Computed values

Formula & Case & Functional & Remark & O 1s BE shift (initial state only) vs. mean O BE of the defect-free film [eV] & Initial-state O 1s core-level binding energy shift relative to the same atom in the defect-free structure [eV] \\
\hline
amorphous indium-zinc oxide (1:3 In:Zn) & O atom (bonded to 4 Zn; 2.83 Å from the defect) at an O vacancy holding one H (charge -1; as H on metal; the missing O was bonded to 1 In and 3 Zn; nearest metals Zn at 1.5 Å, Zn at 1.8 Å, In at 2.0 Å, Zn at 2.5 Å and Zn at 3.1 Å) & r²SCAN & not checked against measurements; a learned potential made the glass; it may ionize in a larger cell; metals trap two of the electrons, and in HSE06 such forms are almost never as stable as charge +1; without the cell's charged background, about 0.2 eV higher per unit of positive charge; with the core hole its sign may differ & 0.02 & -0.08 \\
amorphous In-Zn oxide (In:Zn = 1:5) & O atom (bonded to 1 In and 3 Zn; 3.91 Å from the defect) at interstitial H (charge +1; as a hydroxyl; nearest metals Zn at 2.5 Å, Zn at 2.5 Å, Zn at 2.6 Å, Zn at 2.7 Å and Zn at 2.8 Å) & r²SCAN & not checked against measurements; a learned potential made the glass; includes a lasting rearrangement of the glass; without the cell's charged background, about 0.2 eV higher per unit of positive charge; with the core hole its sign may differ & 0.33 & 0.13 \\